Crystal	Space group	Case	Functional	Remark	Result
amorphous form of InGaZnO4	-	Zn atom (bonded to 4 O; 2.44 Å from the defect) at interstitial H (charge -1; as a hydroxyl; nearest metals Zn at 2.3 Å, In at 2.4 Å, Zn at 2.4 Å, Zn at 2.5 Å and Zn at 2.8 Å)	r²SCAN	such values missed their lab check; a learned potential made the glass; it may ionize in a larger cell; metals trap two of the electrons, and in HSE06 such forms are almost never as stable as charge +1; includes a lasting rearrangement of the glass	quadrupole coupling C_Q of ⁶⁷Zn 23.3 MHz; field-gradient asymmetry η 0.47
cleavage of hydrogen from surface-bound CH3OH, with CH2OH and H both staying adsorbed, on Mo3Si(110) terminated by silicon	-	-	optB88-vdW//rev-vdW-DF2	not checked against measurements	reaction energy (each species adsorbed separately) 0.43 eV
atomic H adsorbed on Ir(111) precovered with 5.0 O per nm²	-	1.61 nm² cell	rev-vdW-DF2	this method missed its lab check on clean surfaces	formation energy (against H2(g)) -0.40 eV
diamond cubic Si	Fd-3m	Zn on Si's site next to interstitial O, charge -1, spin 1/2, about Cs symmetry, nucleus: Si with 3 Si at 2.33 to 2.36 Å and 1 Zn at 2.36 Å, 3.46 Å from the atom with the most spin	HSE06	-	net spin on the atom (in its Voronoi cell) 0.148 electrons; net s spin on the atom (in its PAW sphere) 0.015 electrons; net p spin on the atom (in its PAW sphere) 0.054 electrons; net d spin on the atom (in its PAW sphere) 0.003 electrons